Q: What does r2SCAN+rVV10 give for a free-standing (100) film of 8 cation layers cut from polar orthorhombic (Pmn21) HfO2 (indexed on a 3.4 × 5.1 × 3.8 Å cell, with 2 H2O taken up on each face per 39 Å² cell) (remark: not checked against measurements)?
A: The projection of the mid-slab polar displacement onto its bulk direction, normalized by the bulk magnitude is 99 %, the in-plane polar displacement of cations relative to anions at the film centre (magnitude) is 0.311 Å and the magnitude of the out-of-plane cation–anion polar displacement at the film center is 0.000 Å.

Q: What does r2SCAN+rVV10 give for a free-standing (0001) film of 6 cation layers cut from wurtzite (P63mc) GaN (2×2 cell, with 2 × (Cl⁻ added on the positive face and H⁺ added on the negative face) per 35 Å² cell) (remark: not checked against measurements)?
A: The projection of the mid-slab polar displacement onto its bulk direction, normalized by the bulk magnitude is 86 %, the in-plane polar displacement of cations relative to anions at the film centre (magnitude) is 0.000 Å and the cation off-centering with respect to the anion sublattice in the middle of the film, toward the positive face is 0.549 Å.

Q: What does r2SCAN+rVV10 give for a freestanding (011)-oriented ZrO2 thin film 8 cation layers thick, cut from the ferroelectric orthorhombic Pca2_1 phase (c as the polar axis, 1 surface oxygen exchanged one-for-one for NH on each side per 38 Å² cell) (remark: not checked against measurements; it may have no barrier to the lower form; only metastable)?
A: The projection of the mid-slab polar displacement onto its bulk direction, normalized by the bulk magnitude is 49 %, the in-plane polar displacement of cations relative to anions at the film centre (magnitude) is 0.144 Å and the cation off-centering with respect to the anion sublattice in the middle of the film, toward the positive face is 0.059 Å.